First-principles data

Within scalar-relativistic r²SCAN, an isolated pair of neutral Zn and Xe atoms (lowest electronic state found, the interaction energy over the bare nuclei's repulsion) (remark: not checked against measurements) is found to have a screening function (2.2 Å apart) of 0.000247, a screening function (2.4 Å apart) of 0.000155, a screening function (2.6 Å apart) of 9.71e-05, a screening function (2.8 Å apart) of 6.03e-05, a screening function (3 Å apart) of 3.66e-05 and a screening function (3.25 Å apart) of 1.86e-05.
An In atom (with a share of the trapped electrons; neighbours O at 2.10, 2.25, 2.26 and 2.30 Å; nearest metal In at 2.74 Å; 1.98 Å from the defect) at an O vacancy holding one H (charge -1; as H on metal; the missing O was bonded to 2 In and 1 Ga; nearest metals In at 1.6 Å, In at 2.0 Å, In at 2.9 Å, In at 3.5 Å and Ga at 3.5 Å) in a-InGaZnO4 (low density, 5.24 g/cc) was studied in r²SCAN ΔSCF (remark: not checked against measurements; a learned potential made the glass; metals trap two of the electrons, and in HSE06 such forms are almost never as stable as charge +1; without the cell's charged background, about 0.2 eV higher per unit of positive charge), where its core-level In 3d binding-energy shift (relative to its element's mean in the defect-free film) equals -0.09 eV.
the reaction cyclo[C(C(C)2)CCC(CH3)(O)CHCH]* → cyclo[C(CC)CCC(CH3)(O)CHCH]* + C* on Ru(10-11) was studied in RPBE//rev-vdW-DF2, where its activation barrier from the adsorbed reactant equals 0.74 eV.
Within ωB97M-V//ωB97X-D3(BJ), gaseous Mo(NMe2)4 (name: tetrakis(dimethylamido)molybdenum) (remark: the ion is at best metastable) is found to have a Mo 4d share of the extra electron's orbital in the relaxed anion of 65 %, a N 2p share of the extra electron's orbital in the relaxed anion of 20 %, a Mo 5s share of the extra electron's orbital in the relaxed anion of 6 % and a root-mean-square radius of the extra electron's orbital in the relaxed anion of 1.9 Å.